DFT results

Within PET-OMat-S (machine-learned potential), the (110) surface plane of cubic NiNbSi (space group F-43m) (slab thickness = 8.0 Å) is found to have an E_surf of 1.82 J/m2.
The (010) surface of TaNb2CN2 (space group Immm) (4.4 Å film) was studied in LDA, where its E_surf equals 1.64 J/m2.
As measured, TiC (Fm-3m) has a mean surface energy of 1.19 J/m² (polycrystal). The (001) surface plane of rock-salt titanium carbide (space group Fm-3m) (slab thickness = 17.2 Å) was studied in LDA (remark: doubtful: it includes the strain energy of another functional's geometry), where its E_surf equals 2.09 J/m2.
Within MACE-MPA-0 (machine-learned potential), the (10-11) surface plane of rhombohedral nickel subsulfide (slab thickness = 12.2 Å) is found to have an E_surf of 0.74 J/m2.